{"formula": "YbPo(111) slab", "sg": "Fm-3m, #225", "case": "terminated by half a layer of Yb over Po", "xc": "r2SCAN+rVV10", "half the trace of the surface stress tensor (tensile positive) [N/m]": -0.4}
{"formula": "SnGeAsP", "sg": "P3m1, #156", "xc": "r2SCAN+rVV10", "atomic volume [Å3/atom]": 23.8}